L11 PtPd (R-3m), (11-20) surface, 5.5 Å film by DFT (PBE) => theoretical electronic band gap 0.0 eV
SbNbN₂Cl₂ (R3m), isolated sheet, 2 ML by DFT (PBE) => theoretical electronic band gap 0.0 eV